compound & symmetry & system & theory & remark & result \\
\hline
LiMgVO$_4$ & Cmcm, no. 63 & - & PBEsol & - & lowest optical phonon at the zone centre (negative if imaginary) 115.5 cm⁻¹; mean lattice thermal conductivity at 300 K 8.181 W/(m K); mean lattice thermal conductivity at 300 K with a single isotope of each element 8.230 W/(m K) \\
HfSi$_3$C$_4$ & Amm2, no. 38 & lattice fixed to that of TiSi$_3$C$_4$ & r2SCAN & - & mean distance to the nearest neighbour 1.882 Å; mean distance from the Hf site to its 4 nearest neighbours 2.054 Å \\
ScAgS$_2$ & P3m1, no. 156 & - & r2SCAN & - & density 4.314 g/cm³; mean distance to the nearest neighbour 2.511 Å; lattice constant a 3.779 Å; lattice constant c 6.752 Å; mean distance from the Ag site to its 4 nearest neighbours 2.601 Å \\
SnCdS$_2$ & C2, no. 5 & lattice fixed to that of SnHgS$_2$ & B1WC & - & calculated smallest direct gap 1.828 eV \\
CaYCuS$_3$ & C2/m, no. 12 & - & DSH & - & calculated smallest direct gap 2.311 eV \\
In3GaAl2As6 & Pmm2 & - & PET-OMAD-S (machine-learned potential) & - & elastic Debye temperature 270.8 K \\
ZrV$_4$W & F$\bar{4}$3m, no. 216 & - & HSE06 & - & volume 15.0 Å³/atom \\
KScO2 & P63/mmc & - & r2SCAN & - & lowest optical phonon at the zone centre (negative if imaginary) 76.83 cm⁻¹; mean electronic relative permittivity 3.611; long-wavelength refractive index (mean over directions) 1.900 \\
SnB2TiO6 & R-3 & - & HSE06 & without LO-TO splitting & highest zone-center phonon frequency 1244 cm-1 \\
MgLaPd$_2$Ge & I$\bar{4}$m2, no. 119 & - & MACE-MPA-0 (machine-learned potential) & - & shear modulus (Hill average) 14.21 GPa; Young's modulus (Hill average) 40.10 GPa; elastic constant C11 86.69 GPa; elastic constant C12 63.70 GPa; elastic constant C13 72.83 GPa; elastic constant C33 90.13 GPa \\
Tl$_6$Si$_5$ & R$\bar{3}$c, no. 167 & - & PET-MAD-S 1.6 (machine-learned potential) & - & bulk modulus 46 GPa \\
MgHg4S4Se & R3m & +1.6% biaxial strain in the (0001) plane & r²SCAN+D3(BJ) & - & energy relative to the unstrained cell 3.738 meV/atom; mean in-plane stress, positive in tension 1.461 GPa \\
Ti$_2$PdAu$_3$ & P4mm, no. 99 & - & HSE06 & - & density of states within about 0.2 eV of the Fermi level 0.275 states/eV per atom; shear modulus (Hill average) 68.28 GPa; Young's modulus (Hill average) 181.6 GPa; elastic constant C11 221.2 GPa; elastic constant C12 171.4 GPa; elastic constant C13 127.6 GPa \\
YAu$_5$ & P4/mmm, no. 123 & - & PET-OMAD-S (machine-learned potential) & - & shear modulus (Hill average) 28.75 GPa; Young's modulus (Hill average) 80.30 GPa; elastic constant C11 140.3 GPa; elastic constant C12 119.4 GPa; elastic constant C13 117.7 GPa; elastic constant C33 184.8 GPa \\
Lu$_2$PdAg & P4/mmm, no. 123 & - & r2SCAN & - & density 11.13 g/cm³; mean distance to the nearest neighbour 2.990 Å; lattice constant a 3.476 Å; lattice constant c 6.965 Å; mean distance from the Lu site to its 14 nearest neighbours 3.212 Å \\
NaMgP & F$\bar{4}$3m, no. 216 & lattice fixed to that of NaMgAs & r²SCAN0 & - & calculated band gap 2.91 eV \\
CaHf$_2$Ir$_2$ & I4/mmm, no. 139 & lattice fixed to that of CaNb$_2$Ir$_2$ & r2SCAN & - & resistivity times mean free path, ρλ (along c) 10.57 10⁻¹⁶ Ω m² \\
Y$_4$SeO$_3$F$_4$ & I4mm, no. 107 & - & PBEsol & - & mean electron effective mass 0.45 m_e \\
LuInSe$_2$ & Amm2, no. 38 & - & PBEsol & - & formation energy -1.09 eV/atom \\
Ta2NbW3C3 & P3m1 & - & PET-OMat-S (machine-learned potential) & - & shear modulus (Hill average) 124.2 GPa; Young's modulus (Hill average) 321.9 GPa; elastic constant C11 442.4 GPa; elastic constant C12 142.1 GPa; elastic constant C13 185.8 GPa; elastic constant C33 453.2 GPa \\
MgZnSe$_2$ & R$\bar{3}$m, no. 166 & (10$\bar{1}$0) in-plane biaxial strain of -2.4% & SCAN+rVV10 & - & energy relative to the unstrained cell 10.93 meV/atom; mean in-plane stress, positive in tension -3.757 GPa \\
cubic manganese hexafluorozirconate & - & - & HSE06 & without LO-TO splitting & highest zone-center phonon frequency 643 cm-1 \\
CoNiCuGa$_2$ & P3m1, no. 156 & - & OFR2 & - & density of states within about 0.2 eV of the Fermi level 0.613 states/eV per atom \\
SrAgIBr$_5$ & P1, no. 1 & - & PET-OMAD-S (machine-learned potential) & - & transverse speed of sound in a polycrystal 1.071 km/s; elastic Debye temperature 107.5 K \\
Ca2GeSi & Amm2 & - & PBEsol & - & bulk modulus 54 GPa \\
Ga4Al4TeSe7 & P3m1 & +1% uniaxial strain along [11-20] & HSE06+D3(BJ) & - & volume 24.4 Å³/atom \\
PtPdGeSi & Pmn2$_1$, no. 31 & - & r²SCAN+rVV10 & - & volume 15.5 Å³/atom \\
Y$_4$N$_2$Br$_5$Cl & Cm, no. 8 & - & PBEsol & - & static dielectric constant 8.3 \\
HfSHBr & R3m, no. 160 & - & HSE06+D3 & - & volume 17.7 Å³/atom \\
SrMgSb & I4/mmm, no. 139 & lattice fixed to that of CaMgSb & PBEsol & - & density of states within about 0.2 eV of the Fermi level 0.282 states/eV per atom \\
HfAuCuAl & F$\bar{4}$3m, no. 216 & - & PBEsol & - & volume 16.1 Å³/atom \\
Mg$_2$Sc & Fd$\bar{3}$m, no. 227 & - & SevenNet-l3i5 (machine-learned potential) & - & lowest optical phonon at the zone centre (negative if imaginary) 65.25 cm⁻¹ \\